Computed values

Formula  Space group  Case  Theory  Result
Sc6Rh2Sn  Immm  neutral Sc vacancy  r2SCAN  change of the net moment by a vacancy 0.00 μB
triclinic Ca4HfN4  P-1  -  r2SCAN  magnetic moment 0.00 μB per atom
orthorhombic La3Ni2Cu3  Cmcm  -  BEEF-vdW  density 6.84 g/cm³; energy above competing phases 10 meV/atom; states at Fermi level 0.75 per eV per atom
rhombohedral ScNbNi2Sn2  R3m  -  r2SCAN+rVV10  density 7.55 g/cm³; energy above competing phases -105 meV/atom; cohesive energy 5.22 eV/atom